{"compound": "product complex of the gas-phase protolysis Ir(CH2CHCHCH2)Cp + CH3OH → Ir(CH2CHCHCH2)(CH3O) + CpH", "system": "singlet", "method": "ωB97X-D3(BJ)", "H-C internuclear distance for the bond formed in going from reactants to products [angstrom]": 1.11, "MBO(H–C) for the bond formed during the reaction": 0.91}
{"compound": "additional lanthanum atom in the amorphous W₆₄B₂₀N₁₆ matrix", "system": "relaxed from the largest voids, mean over sites", "method": "PBEsol on r2SCAN geometries", "remark": "not checked against measurements; a learned potential made the glass", "solution energy referenced to bulk La [eV]": 0.23}
{"compound": "cubic nickel (Ni)", "space_group": "Fm-3m, #225", "system": "freestanding [110]-oriented nanowire, 0.61 nm in diameter,, 7 atoms per repeat", "method": "PBEsol", "remark": "not checked against measurements", "energy per atom relative to the bulk crystal at 0 K [eV atom⁻¹]": 1.188, "surface excess energy based on nominal area at 0 K [J/m²]": 2.82}
{"compound": "(2×1)-reconstructed Si₀.₅Ge₀.₅(100) surface with each dimer atom capped by a single H", "system": "band of the bend of SiH bonded to three Ge (2 modes per cell) at the reacting site before the step Si-H* + SiMe3(NMe2) → Si-SiMe3* + HNMe2, 1.2 nm² cell", "method": "r2SCAN+rVV10", "remark": "not checked against measurements; one random arrangement of the alloy", "surface-normal component of the infrared intensity per cell [km/mol]": 0.3}